{"formula": "non-crystalline GeSe", "case": "reaction Ge-Ge + CH3OH → Ge-OCH3 + H-Ge of one molecule with one Ge-Ge bond, at one 2.52 Å bond picked for a low transition state and for a low product, with the attacked Ge bonded to 3 Se and 1 Ge, and the leaving Ge to 2 Se and 2 Ge at angles of 96°, 102° and 140° to the bond, in the product", "xc": "r²SCAN+rVV10", "remark": "a learned potential made the glass", "distance between the attacked and leaving Ge atoms [angstrom]": 3.97, "distance of the molecule's oxygen atom from the attacked germanium atom [angstrom]": 1.80, "separation of the migrating hydrogen from the molecule-derived oxygen [angstrom]": 2.50, "distance between the leaving-group germanium and the transferring hydrogen [angstrom]": 1.54}